Formula; Symmetry; Method; Bulk modulus B [GPa]; measured
MnNiB2P2; Pm; PET-OMat-S (machine-learned potential); 153; -
cadmium manganese sulfide Cd3MnS4; Pmm2; MACE-MPA-0 (machine-learned potential); 52; -
Ru-Rh-Co compound RuRhCo2; R-3m; MACE-MPA-0 (machine-learned potential); 231; -
Ca-Cd-Fe-Zn compound CaCdFe5Zn5; P3m1; MACE-MPA-0 (machine-learned potential); 76; -
Co-Pt-Ni-Al compound CoPt2NiAl4; I4mm; PET-OMat-S (machine-learned potential); 160; -
Ag-Cu-In compound Ag3Cu3In2; Pm; PET-OMat-S (machine-learned potential); 90; -
Mg; C2/m; EAM (force field); 37; Mg (P63/mmc): bulk modulus = 35.6 GPa (isothermal)
tantalum nitride Ta4N; Pm-3m; DFT (PBE); 249; -
zinc-blende BP; F-43m; r2SCAN+rVV10; 171; bulk modulus = 173 GPa
indium gallium phosphide InGa3P4; Cm; MACE-MPA-0 (machine-learned potential); 77; -
cubic CdTe; -; optB86b-vdW; 39; bulk modulus = 42.1 GPa
SiSn; Imm2; DFT (PBEsol); 60; -